Rb2PbF2I4 (I4/mmm, No. 139) by DFT (LDA) → orientationally averaged effective hole mass (harmonic average) 0.820 mₑ
21R-SiC (R3m, No. 160), +6.75% [1-100]/[11-20] shear strain by GFN1-xTB (tight binding) → orientationally averaged effective hole mass (harmonic average) 1.001 mₑ; vs experiment: unstrained SiC (α, P63mc): hole mass 1 m_e (weighted average)
Sc2BiSbSe6 (Cm, No. 8) by DFT (LDA) → orientationally averaged effective hole mass (harmonic average) 0.572 mₑ
SnO (Pmn21), +6.75% shear strain between [100] and [001] by rev-vdW-DF2 → orientationally averaged effective hole mass (harmonic average) 0.882 mₑ, strain-induced change in total energy 6.378 meV per atom, shear stress σ_s 1.570 GPa
Li2CrBr4 (C2/m, No. 12), (010)-plane biaxial strain: +1.6% by DFT-PBEsol → orientationally averaged effective hole mass (harmonic average) 3.659 mₑ, highest spin magnetic moment among all atomic sites 3.393 μ_B, strain-induced change in total energy 1.151 meV per atom, mean in-plane normal stress in the tension-positive convention 0.578 GPa
Rb2CaMgSb2 (P-4m2, No. 115) by hybrid DFT (HSE06) (remark: doubtful) → orientationally averaged effective hole mass (harmonic average) 0.796 mₑ
ordered Cs2Zn0.5Cd0.5SbH (Pm, No. 6), [001] axis strained by +1%, remaining dimensions unchanged by DFT-PBEsol (remark: doubtful) → orientationally averaged effective hole mass (harmonic average) 0.383 mₑ
PbZnSSe (R3m, No. 160) by rev-vdW-DF2 → orientationally averaged effective hole mass (harmonic average) 0.395 mₑ
AlSiO3 (P-31m), +2% uniaxial strain along [1-100], other dimensions held by DFT-PBEsol → orientationally averaged effective hole mass (harmonic average) 0.806 mₑ, strain-induced change in total energy 4.646 meV per atom, uniaxial tensile stress (negative in compression) 6.749 GPa
B2AsSb (R3m, No. 160) by DFT-PBEsol → orientationally averaged effective hole mass (harmonic average) 0.235 mₑ, G_VRH 101.1 GPa, Young's modulus E in the Hill approximation 236.4 GPa, elastic stiffness constant C11 261.4 GPa, elastic stiffness constant C12 51.01 GPa
tetragonal BiOBr, (001)-plane biaxial strain: -1.5% by PBEsol+D3(BJ) → orientationally averaged effective hole mass (harmonic average) 1.058 mₑ
C4H21NO6 (P2_1/m, No. 11), under an applied pressure of 0.5 GPa by TASK (remark: doubtful) → orientationally averaged effective hole mass (harmonic average) 5.774 mₑ
Al2Se3 (I4_1md, No. 109) by DFT-PBEsol → orientationally averaged effective hole mass (harmonic average) 0.517 mₑ, G_VRH 15.03 GPa, Young's modulus E in the Hill approximation 37.72 GPa, elastic stiffness constant C11 66.10 GPa, elastic stiffness constant C12 11.89 GPa
Mg2LuSbO6 (R3, No. 146) by LAK (remark: doubtful: the cell isn't fully relaxed) → orientationally averaged effective hole mass (harmonic average) 2.766 mₑ
GeS2 (I-42d), +2% biaxial strain in the (100) plane, other dimensions held by DFT-PBEsol (remark: doubtful) → orientationally averaged effective hole mass (harmonic average) 0.603 mₑ
alpha-SnSe, +1.2% [100]/[010] shear strain by r2SCAN+rVV10 → orientationally averaged effective hole mass (harmonic average) 0.316 mₑ, median energy of optical transitions 3.129 eV, strain-induced change in total energy 0.200 meV per atom, shear stress σ_s 0.196 GPa; vs experiment: unstrained SnSe (orthorhombic, distorted NaCl, Pnma): hole mass 0.15 m_e